beta-silicon nitride, Os incorporated on the Si sublattice, spin-1/2 center with charge -1, near-Cs symmetry / DD-PBE0 on HSE06 geometries / total spin population on the N atoms 0.28 electrons / total spin population on the Os atoms 0.66 electrons / total spin population on the Si atoms 0.07 electrons
baddeleyite (zirconium dioxide), N-Ti pair (N_O–Ti_Zr), defect charge 0, S = 1/2, O position (3 × Zr, d_avg = 2.09 Å), ~C1 point symmetry / PBEsol on HSE06 geometries (remark: this charge is never the stable one) / total spin population on the N atoms 0.75 electrons / total spin population on the O atoms 0.26 electrons / total spin population on the Ti atoms -0.02 electrons / total spin population on the Zr atoms 0.00 electrons
anatase titania, N-N pair (N_O–N_O), spin-1/2 center with charge +1, near-Cs symmetry / r2SCAN on HSE06 geometries (remark: this charge is never the stable one) / total spin population on the N atoms 0.66 electrons / total spin population on the O atoms 0.08 electrons / total spin population on the Ti atoms 0.26 electrons